DFT results

YNiBi (P63/mmc) was studied in WC, where its calculated band gap equals 0.00 eV.
tetragonal TiScS (#129) was studied in SOGGA11, where its volume equals 18.4 Å³/atom.
Within SG4, tetragonal CuAg₂W (#123) is found to have a volume of 15.0 Å³/atom.
MgZnSe2 (R3m) (-3.6% biaxial strain in the (0001) plane) was studied in DFT (r2SCAN), where its lattice constant a equals 3.952 Å, its lattice constant c equals 20.66 Å, its density equals 4.414 g/cm³, its mean distance to the nearest neighbour equals 2.453 Å, its shortest distance from Mg to its first shell of neighbours equals 2.495 Å and its longest distance from Mg to its first shell of neighbours equals 2.567 Å.